Calculated properties

With GGA-PBEsol, we obtain for ordered Ga0.5Al0.5As0.875Sb0.125 (space group Pm) (uniaxial strain ∥ [001]: -1%) an effective mass of electrons of 0.06 m_e. With GGA-PBEsol, we obtain for Ag3VO4 (space group C2/c) (-2.25% biaxial strain in the (001) plane, other dimensions held) an effective mass of electrons of 1.14 m_e. With rev-vdW-DF2, we obtain for InO6Sc3 (space group Pm) (pressure: 2 GPa) an effective mass of electrons of 0.54 m_e. Calculations on silicon disulfide (SiS2) (space group P6_222) with GLLB-SC yield an effective mass of electrons of 0.35 m_e.